When AlBNP (space group P-6m2) is calculated with PBE+D3(BJ) (remark: doubtful: the gap is so narrow that the bands may be crossed or inverted), the calculated energy band gap is 0.14 eV.

We ran rSCAN on a sheet of CdAsO3 and found that its conduction band minimum below the vacuum level is 6.04 eV.

When In6SbAs4P (space group Cm) is calculated with GFN1-xTB (tight binding), the B_0 is 47 GPa.

We ran LDA on iron palladium (11-20) (space group R-3m) (slab thickness = 6.8 Å) (remark: doubtful: it includes the strain energy of another functional's geometry) and found that its surface energy per unit area is 2.38 J/m2.

When a neutral Al vacancy (V_Al) (site 2 of 4) in Al5Nb3 (space group Pmmm) (supercell size: 32 atoms) is calculated with GGA-PBEsol, the average outward breathing displacement of the defect's nearest neighbours is -0.043 Å and the maximum displacement of a host atom from its unrelaxed position is 0.127 Å.

We ran GGA-PBE on ordered Ge0.5Si0.5O2 (100) (space group Cmmm) (slab thickness = 15.3 Å) and found that its conduction band minimum below the vacuum level is 5.41 eV.

We ran SevenNet-l3i5 (machine-learned potential) on a substitutional Zn impurity at the Ga site (Zn_Ga) in A15 GaNb3 (site fraction 1/8) and found that its energy of substitution is 0.58 eV.

When a 2D sheet of 1T'-molybdenum(IV) telluride (layer count 1) is calculated with MACE-MPA-0 (machine-learned potential) (remark: doubtful: it includes the strain energy of another functional's geometry), the formation energy per atom is -0.27 eV atom⁻¹.

We ran r²SCAN on a neutral Al-on-P antisite (Al_P) (site 7 of 8) in ordered In0.375Al0.625P (space group Cm) (supercell size: 32 atoms) (remark: doubtful) and found that its total magnetic moment per cell is 0.222 μB and its largest on-site spin moment is 0.028 μB.

When the (001) surface of delta′-Ti2N (space group I41/amd) (8.9 Å film) is calculated with GGA-PBE, the ⟨d_NN⟩ is 2.062 Å, the film thickness (nucleus to nucleus) is 6.898 Å and the minimum distance between any two atoms is 2.033 Å.

When the (10-10) surface of NaHg2 (space group P6/mmm) (9.0 Å film) is calculated with GGA-PBE, the density of electronic states g(E) within roughly 0.2 eV on either side of the Fermi level is 0.353 states/eV per atom.

When V2FePd (space group P4/mmm) is calculated with GGA-PBEsol, the density of electronic states g(E) within roughly 0.2 eV on either side of the Fermi level is 1.054 states/eV per atom and the Fermi velocity averaged over the Fermi surface is 2.550 10⁵ m/s.

When hexagonal diamond elemental silicon (0001) (slab thickness 15.9 Å, H-passivated) is calculated with HSE06@PBE, the ionization energy is 4.82 eV.

We ran PW91 on a 2D sheet of hafnium(IV) selenide and found that its conduction band minimum below the vacuum level is 5.02 eV.

We ran rSCAN on ordered Si0.25Ge1.75Mo (space group Pm) and found that its density of electronic states g(E) within roughly 0.4 eV on either side of the Fermi level is 0.121 states/eV per atom.

We ran GGA-PBE on a substitutional Nb impurity at the vanadium site (Nb_V) in MoV4Ta (space group F-43m) (site fraction 1/16) (remark: doubtful: it includes the strain energy of another functional's geometry) and found that its energy of substitution is 0.70 eV.

We ran PET-MAD-S 1.6+D3(BJ) (machine-learned potential) on In3Al5P6As2 (space group C2) and found that its B_0 is 72 GPa.

When Janus PtSSe (space group P3m1) is calculated with r²SCAN (remark: doubtful), the density of electronic states g(E) within roughly 0.2 eV on either side of the Fermi level is 0.114 states/eV per atom.

We ran r²SCAN on Ga2BAl3N6 (space group P31m) and found that its calculated energy band gap is 3.94 eV.

We ran PBE+rVV10L on a 2D sheet of antimonyl bromide (space group P4/nmm) (2L) and found that its ionization energy is 6.63 eV.

When Mo2W (10-10) (space group P-3m1) (slab thickness = 15.3 Å) is calculated with LDA, the ⟨d_NN⟩ is 2.610 Å, the film thickness (nucleus to nucleus) is 13.65 Å and the minimum distance between any two atoms is 2.493 Å.

When a 2D sheet of MoW2S3Se3 (space group Cm) (2L) is calculated with PBE+D3(BJ) (remark: doubtful), the conduction band minimum below the vacuum level is 4.02 eV.

Measurements on bulk BP (zinc blende, F-43m) find a band gap of 2.0 eV. When a sheet of BP (space group P63/mmc) (3 layers) is calculated with HSEsol, the calculated energy band gap is 0.48 eV.

We ran GGA-PBE on a substitutional C impurity at the N site (C_N) (next to 1 Ga and 3 In) in Al2Ga3InN6 (space group P3m1) (16.7% C doping) (remark: doubtful) and found that its total magnetic moment per cell is 0.210 μB and its largest on-site spin moment is 0.103 μB.